First-principles data

| Formula | Symmetry | Case | Method | Remark | Result |
|---|---|---|---|---|---|
| bare C54-TiSi2(001) | - | reaction [C4H9S]* + HfCl4 → Cl* + [C4H9S]HfCl3 at a full inhibitor layer of butanethiol (bound by BuSH → C4H9S* + H*; 5.1 per nm²), 1.57 nm² cell | optB88-vdW//r2SCAN+rVV10 | not checked against measurements; other bonds change too; the slab has a lower form | ΔE$_{rxn}$ (separated reactants → adsorbed products) 0.32 eV; reaction energy including product desorption, relative to the separated reactants 1.17 eV |
| wurtzite ZnO | P63mc | As on O's site, charge +1, spin 1, about C1 symmetry, nucleus: Zn with 3 O at 1.93 to 1.94 Å and 1 As at 2.47 Å, 2.47 Å from the atom with the most spin | PBEsol on HSE06 geometries | the isotropic part lacks core polarization | ⁶⁷Zn Fermi contact parameter a -5.53 MHz; ⁶⁷Zn dipolar hyperfine coupling T (A∥ = a$_{iso}$ + 2T) 4.08 MHz |
| cation-anion co-doped bulk AlN in the graphite-like hexagonal phase (sheets held planar, Zn replacing 2.08% of cations and O replacing 2.08% of anions) | - | stress-free, Al$_{47}$ZnN$_{47}$O SQS supercell, one configuration | GGA-PBEsol | the same calculation in HSE06 missed its lab check | calculated band gap (counting any defect levels) 3.23 eV |
| a-Si$_3$N$_4$ surface bearing 4.3 NH$_2$ groups and 4.3 NH groups per nm² | - | full inhibitor layer of imidazole (bound by imidazole → C3H3N2* + H*, opening a bond of the surface), 1.16 nm² supercell, coverage of 1.7 molecules/nm² | optB88-vdW//r2SCAN+rVV10 | r2SCAN+rVV10 missed its lab check on layers' densities and losses; one more molecule would fit; one patch of a glass that a learned potential made; sensitive to the site; the slab has a lower form; this layer may not form | mean energy of reaction per molecule -1.32 eV; reaction energy of putting back the most weakly held molecule -1.32 eV |
| Si→Al substitution (Si in place of Al) at the Σ3 (112)[1$\bar{1}$0] symmetric tilt GB in CsCl-structure RhAl | - | 1 solute atom per 0.87 nm² | GGA-PBEsol | not checked against measurements | ΔW$_{sep}$ per solute atom (Rice-Wang), solute at the most stable site of either fracture surface, negative for embrittlement -0.52 eV |
| gas-phase reaction GaH2Br → GaHBr + H | - | - | a collision-limit estimate on ωB97M-V//PBE0-D3(BJ) | not checked against measurements | log10 of an upper bound on the high-pressure rate constant in s⁻¹ at 200 °C -18.9; log10 of an upper bound on the high-pressure rate constant in s⁻¹ at 300 °C -12.6; log10 of an upper bound on the high-pressure rate constant in s⁻¹ at 400 °C -8.2 |
| one Hf-for-Al substitution 5.3 Å deep in Al$_3$Ta(110) with Al termination | - | - | r2SCAN+rVV10 on rescaled rev-vdW-DF2 geometries | the same calculation in rev-vdW-DF2 missed its lab check on pure metals | substitutional formation energy E$_{form}$ (Hf supplied by solid hafnium, Al removed to solid aluminum) 1.37 eV |
| gas-phase DEA reaction TaF$_2$Cl$_3$ + e⁻ → TaFCl$_3$⁻ + F | - | - | ωB97M-V//ωB97X-D3(BJ) | not checked against measurements; spin-contaminated | 0 K thermochemical threshold energy 3.52 eV |
| 2-atom Al cluster on Ru(0001), with a full layer of H in fcc hollows | - | most favorable lying-down configuration | r2SCAN+rVV10 | - | shortest Al-Al internuclear distance in the cluster 2.54 angstrom; shortest interatomic distance to H in the surface 1.97 angstrom; Σm_Hirshfeld over the cluster atoms (spin only) 0.0 Bohr magnetons; adhesion energy relative to the free cluster frozen in its supported geometry (positive = bound) 5.11 eV |
| adsorbate-free Cu$_2$O(111) | - | ordered monolayer of the phosphonic acid C6H7O3P (R-PO(OH)2 → RPO3H* + H*, R = phenyl, H* on a surface anion), packing density 3.23 molecules/nm², 1 per supercell | rev-vdW-DF2 | this kind of calculation missed its lab check; such changes were mostly too negative; a non-stoichiometric surface may be more stable; includes a rearrangement of the surface | work function shift ΔΦ on coating (vacuum-level step, excluding band bending) -1.02 eV |
| clean Mo(110) | - | reaction Ta(NMe2)5 → Ta(NMe2)4* + NMe2* (dissociative adsorption), 1.12 nm² slab cell | r2SCAN+rVV10 | not checked against measurements | reaction energy relative to the separated reactants -3.10 eV; reaction energy relative to the separated reactants, product at the best site found -4.31 eV |
| magnesium aluminate spinel | - | $\mathrm{As_{O}}$, μ$_i$ = μ$_i$(pure element) for every species | HSE06 | not checked against measurements | formation energy with the Fermi level at midgap 10.22 eV; defect charge state q (E$_F$ at midgap) 1 e; E$_{form}$ at the VBM (q = +3) 1.44 eV; E$_{form}$ at the VBM (q = +2) 4.00 eV; E$_{form}$ at the VBM (q = +1) 6.63 eV; E$_{form}$ at the VBM (q = 0) 10.23 eV |